DFT results

Within DFT-r2SCAN, LiGaS2 [I-42d] is found to have a ρ of 2.926 g cm⁻³. As measured, LiGaS2 (Pna21) has a density of 2.94 g/cm³ (calculated X-ray density).